First-principles data

The (10-10) surface of MgZrAl (P-62m) (20.4 Å film) was studied in r²SCAN+rVV10, where its density of states within about 0.2 eV of the Fermi level equals 0.672 states/eV per atom.
Pt7Ag5 (001) (C2/m) (d_slab = 20.6 Å) was studied in DFT (LDA), where its density of states within about 0.2 eV of the Fermi level equals 0.670 states/eV per atom.